iron diselenide (FeSe2) (space group P6_3/mmc) by HSE06 hybrid DFT → theoretical energy band gap 0.0 eV [lab value: FeSe2 (Pnnm): band gap 0.9 eV]